## Ni₆SiGe in P4/mmm, under uniaxial strain of +2% in the [100] direction
DFT-PBEsol results
calculated band-gap energy: 0.00 eV